Computed values

rev-vdW-DF2 gives HfPdTe2S2 (P2/m) a computed energy gap of 0.0 eV.